Calculated properties

According to LAK on r2SCAN geometries, an O atom (bonded to 2 In and 2 Zn; 3.88 Å from the defect) at interstitial H (charge +1; as a hydroxyl; nearest metals In at 2.6 Å, In at 2.6 Å, In at 2.8 Å, Ga at 3.3 Å and In at 3.3 Å) in InGaZnO4 in the amorphous phase (remark: such values missed their lab check; a learned potential made the glass; the sign means little, as η is near 1) has a ¹⁷O C_Q of 3.38 MHz.